Task: estimate the DFT-LDA result for AlScO3 (space group R32) (remark: doubtful: it includes the strain energy of another functional's geometry).
Answer: formation energy -3.70 eV/atom